Calculated properties

Formula & Symmetry & Theory & Result \\
\hline
Co2RuZnN & No. 123 & r2SCAN+SOC & MAE density -0.65 MJ/m³; magneto-crystalline anisotropy energy E_MCA -0.11 meV per magnetic atom \\
BaSrNi3 & No. 156 & r2SCAN+SOC & MAE density 0.027 MJ/m³; magneto-crystalline anisotropy energy E_MCA 0.0071 meV per magnetic atom \\
Zr3Mn2Ag & No. 123 & r2SCAN+SOC & MAE density 0.34 MJ/m³; magneto-crystalline anisotropy energy E_MCA 0.12 meV per magnetic atom; anisotropy field 1.7 T; magnetic hardness parameter κ 1.31; theoretical limit of the magnetic energy product (BH)_max 49 kJ/m³ \\
Zr5CrSb2 & No. 140 & r2SCAN+SOC & MAE density -0.15 MJ/m³; magneto-crystalline anisotropy energy E_MCA -0.16 meV per magnetic atom \\
Ti6VIn & R-3m & r2SCAN+SOC & MAE density -0.029 MJ/m³; magneto-crystalline anisotropy energy E_MCA -0.0087 meV per magnetic atom \\
LiMnCrF6 & P-31c & r2SCAN+SOC & MAE density -0.059 MJ/m³; magneto-crystalline anisotropy energy E_MCA -0.019 meV per magnetic atom \\
Y2Fe3Ir2B4 & No. 69 & r2SCAN+SOC & MAE density 2.13 MJ/m³; magneto-crystalline anisotropy energy E_MCA 0.63 meV per magnetic atom \\
CsK2CoO2 & No. 139 & r2SCAN+SOC & MAE density -0.91 MJ/m³; magneto-crystalline anisotropy energy E_MCA -0.77 meV per magnetic atom \\